First-principles data

O-Mo(C6H6)(C6H6·H)*-decorated amorphous Ta2O5 (4.7 OH per nm²), made by O-H* + Mo(C6H6)2 → O-Mo(C6H6)(C6H6·H)*, reaction Mo(C6H6)(C6H6·H)* + H2 → MoH(C6H6)* + C6H6·H2, surface cell area 1.27 nm²
functional: r²SCAN+rVV10
remark: an unconfirmed saddle; one patch of a glass that a learned potential made; the slab has a lower form
Bader charge of the reacting Mo atom at the transition state: 1.42 e
Bader charge of the reacting C atom at the transition state: -0.05 e

amorphous WO3 with 4.1 OH per nm² (a model of tungsten's native oxide), carrying the product of O-H* + MoCl5 → O-MoCl4* + HCl, reaction MoCl4* + H2 → MoHCl3* + HCl, 1.46 nm² cell
functional: r²SCAN+rVV10
remark: one patch of a glass that a learned potential made; the precursor's own reaction is doubtful
Bader charge of the reacting Mo atom at the transition state: 2.19 e
Bader charge of the reacting Cl atom at the transition state: -0.29 e

bare Mo(110), reaction InCp → C5H4In* + H* (by C-H scission; InCp = (cyclopentadienyl)indium) at a full inhibitor layer of (dimethylamino)trimethylsilane (bound by SiMe3(NMe2) → SiC5H14N* + ½ H2; 2.0 per nm²), 1.54 nm² cell
functional: r²SCAN+rVV10
remark: the inhibitors move aside, over an unknown barrier
Bader charge of the reacting Mo atom at the transition state: 0.27 e
Bader charge of the reacting C atom at the transition state: -0.39 e
Bader charge of the reacting H atom at the transition state: -0.14 e

Co(0001) with 1 ML of H in fcc hollow sites, reaction MoO2Cl2 → MoO2Cl* + Cl*, surface cell area 0.84 nm²
functional: r²SCAN+rVV10
remark: an unconfirmed saddle
Bader charge of the reacting Mo atom at the transition state: 2.26 e
Bader charge of the reacting Cl atom at the transition state: -0.49 e

bare CoSi2(111) slab with a Si-Co-Si top trilayer, reaction MoCl5 → MoCl4* + Cl* at a full inhibitor layer of aniline (bound by aniline → C6H6N* + H*; 3.6 per nm²), surface cell area 1.10 nm²
functional: r²SCAN+rVV10
remark: an unconfirmed saddle
Bader charge of the reacting Mo atom at the transition state: 1.50 e
Bader charge of the reacting Cl atom at the transition state: -0.56 e

Ru(0001) with 1 ML of H in fcc hollow sites, reaction MoOCl4 → MoCl4* + O*, surface cell area 1.01 nm²
functional: r²SCAN+rVV10
Bader charge of the reacting Mo atom at the transition state: 1.80 e
Bader charge of the reacting O atom at the transition state: -0.85 e

bare iridium(111), reaction MoO2Cl2 → MoO2Cl* + Cl* at a full inhibitor layer of aniline (bound by aniline → aniline*; 1.3 per nm²), surface cell area 1.59 nm²
functional: r²SCAN+rVV10
Bader charge of the reacting Mo atom at the transition state: 2.04 e
Bader charge of the reacting Cl atom at the transition state: -0.49 e

amorphous Al2O3 with an OH density of 7.2 per nm², holding the product of O-H* + MoO2Br2 → O-MoO2Br* + HBr, reaction MoO2Br* + H2 → MoHO2* + HBr, surface cell area 1.11 nm²
functional: r²SCAN+rVV10
remark: one patch of a glass that a learned potential made; the slab has a lower form
Bader charge of the reacting Mo atom at the transition state: 2.54 e
Bader charge of the reacting Br atom at the transition state: -0.41 e

clean TiN (100) facet, reaction Mo(cht)(CO)3 → Mo(cht)(CO)2* + CO* (and then CO leaves to the gas; Mo(cht)(CO)3 = tricarbonyl(cycloheptatriene)molybdenum) at a full inhibitor layer of acetylacetone (enol) (bound by Hacac → C5H7O2* + ½ H2; 3.4 per nm²), less one molecule per cell,, surface cell area 1.78 nm²
functional: r²SCAN+rVV10
remark: a spectator ligand has slipped on or left its metal
Bader charge of the reacting Mo atom at the transition state: 1.33 e
Bader charge of the reacting C atom at the transition state: 0.69 e

β-Si3N4(0001) with 6.0 OH and 6.0 NH per nm², carrying the product of O-H* + Mo(NtBu)2(NMe2)2 → O-Mo(NtBu)2(NMe2)* + HNMe2, reaction Mo(NtBu)2(NMe2)* + H2 → MoH(NtBu)2* + HNMe2, surface cell area 1.50 nm²
functional: r²SCAN+rVV10
remark: the precursor's own reaction is doubtful; the reference surface relaxed to a lower form; the slab has a lower form
Bader charge of the reacting Mo atom at the transition state: 2.29 e
Bader charge of the reacting N atom at the transition state: -1.19 e

amorphous MoO3 slab with a surface OH density of 4.1 per nm², modeling the native oxide on molybdenum, reaction Hf(MeCp)2Me2 → C14H19Hf* + H* (by C-H scission; Hf(MeCp)2Me2 = dimethylbis(methylcyclopentadienyl)hafnium), surface cell area 1.46 nm²
functional: r²SCAN+rVV10
remark: an unconfirmed saddle; one patch of a glass that a learned potential made
Bader charge of the reacting Mo atom at the transition state: 2.52 e
Bader charge of the reacting O atom at the transition state: -1.03 e
Bader charge of the reacting C atom at the transition state: -0.89 e
Bader charge of the reacting H atom at the transition state: 0.54 e

GaN(0001) with 3/4 ML OH and 1/4 ML H2O on the top-layer Ga atoms, reaction O-H* + MoF6 → O-MoF5* + HF, surface cell area 1.05 nm²
functional: r²SCAN+rVV10
remark: the polar slab has an unscreened field; the slab has a lower form
Bader charge of the reacting Mo atom at the transition state: 3.15 e
Bader charge of the reacting F atom at the transition state: -0.78 e

non-crystalline SiO2 with 4.1 surface OH groups per square nanometer, reaction O-H* + MoO2Cl2 → O-MoO2Cl* + HCl at a full inhibitor layer of (dimethylamino)dimethyl(3,3,3-trifluoropropyl)silane (bound by SiMe2(C2H4CF3)(NMe2) + H* → SiC5H10F3* + C2H7N; 2.1 per nm²), surface cell area 1.45 nm²
functional: r²SCAN+rVV10
remark: an unconfirmed saddle; one patch of a glass that a learned potential made; the slab has a lower form
Bader charge of the reacting Mo atom at the transition state: 2.57 e
Bader charge of the reacting Cl atom at the transition state: -0.44 e

bare tungsten(110), reaction Mo(CO)6 → Mo(CO)5* + CO* at a full inhibitor layer of (dimethylamino)dimethyl(octyl)silane (bound by SiMe2(nOct)(NMe2) → SiC11H26N* + CH3*; 1.3 per nm²), surface cell area 1.48 nm²
functional: r²SCAN+rVV10
remark: the inhibitors move aside, over an unknown barrier
Bader charge of the reacting Mo atom at the transition state: 1.36 e
Bader charge of the reacting C atom at the transition state: -0.06 e

hydroxylated monoclinic ZrO2(-111), with 4.5 bridging OH per nm², carrying the product of O-H* + MoO2Br2 → O-MoO2Br* + HBr, reaction MoO2Br* + H2 → MoHOBr(OH)*, 1.33 nm² cell
functional: r²SCAN+rVV10
Bader charge of the reacting Mo atom at the transition state: 2.57 e
Bader charge of the reacting O atom at the transition state: -1.09 e

bare NiAl(110), reaction MoOCl4 → MoCl4* + O*, 0.92 nm² cell
functional: r²SCAN+rVV10
Bader charge of the reacting Mo atom at the transition state: 1.47 e
Bader charge of the reacting O atom at the transition state: -1.56 e